When Sn2CaBaTe4 (P2/m, no. 10) is calculated with r²SCAN, the density is 5.378 g/cm³, the mean distance to the nearest neighbour is 3.234 Å, the lattice constant a is 8.055 Å, the lattice constant b is 4.639 Å, the lattice constant c is 8.094 Å and the β of the conventional cell is 109.2 °.

We ran LDA+U on ErPdSb (F-43m) (remark: doubtful) and found that its density of states within about 0.4 eV of the Fermi level is 1.385 states/eV per atom and its spin polarisation near the Fermi level is -95.67 %.

We ran GGA-PBEsol on CoRh2Hf (P4/mmm, no. 123) and found that its formation energy is -0.5 eV/atom.

When InHf3N (Pm-3m, no. 221) is calculated with r²SCAN, the density is 12.58 g/cm³, the mean distance to the nearest neighbour is 2.405 Å, the lattice constant a is 4.443 Å and the mean distance from the Hf site to its 2 nearest neighbours is 2.221 Å.